Calculated properties

* SnBa₄Ge₃O₁₂ (P1), (001) plane strained biaxially by +2%: HSE06 unit-cell parameter a 4.597 Å, b 5.996 Å, c-axis length 12.99 Å, mass density 5.001 g cm⁻³, average nearest-neighbor distance ⟨dNN⟩ 1.951 Å, shortest Ge–neighbor distance in the first coordination shell 1.719 Å
* rock-salt CdTe (Fm-3m), -0.75% biaxial strain in the (110) plane: MACE-MPA-0 (machine-learned potential) energy difference ΔE with respect to the unstrained lattice 0.725 meV per atom, average in-plane stress (σxx + σyy)/2 (tensile > 0) -0.538 GPa
* NaH₆PO₆ (P2₁2₁2₁), under 7.5 GPa pressure: DD-r2SCANH calculated E_gap 10.7 eV
* Li₂SiSe₃ (Cmc2₁): HSE06 formation enthalpy -1.0 eV atom⁻¹
* In₂AuIrMg₄ (P6̄m2): PBEsol softest optical mode frequency at q = 0 (negative if unstable) 29.92 cm^-1
* NpSi (P2₁/m), biaxially strained by +4.5% in the (100) plane, cell otherwise fixed: PBEsol+SOC calculated E_gap 0.0 eV
* Sn₆CoLa (P4/mmm): PET-OMat-S (machine-learned potential) (remark: without LO-TO splitting) highest-frequency Γ mode without LO–TO splitting 152 cm^-1
* Sc₂AsSb (P6₃/mmc): AM05 calculated E_gap 0.0 eV
* CuSnBaSe₃ (P2₁/m), biaxially strained by +2% in the (010) plane, cell otherwise fixed: r2SCAN average DOS within approximately ±0.4 eV of the Fermi level 0.479 states/eV per atom, energy difference ΔE with respect to the unstrained lattice 5.145 meV per atom, average in-plane stress (σxx + σyy)/2 (tensile > 0) 1.378 GPa
* Ir₄LaCaAs₄ (P4/mmm): r2SCAN unit-cell parameter a 4.044 Å, c-axis length 11.86 Å, mass density 10.69 g cm⁻³, average nearest-neighbor distance ⟨dNN⟩ 2.619 Å, shortest Ca–neighbor distance in the first coordination shell 3.244 Å, maximum first-shell Ca–neighbour separation r_max 3.558 Å
* Fe₃CoN₄ (Amm2): MACE-MPA-0 (machine-learned potential) cell volume per atom 10 Å^3/atom
* CdCu4In (F-43m): PET-OMat-S (machine-learned potential) formation enthalpy 0.0 eV atom⁻¹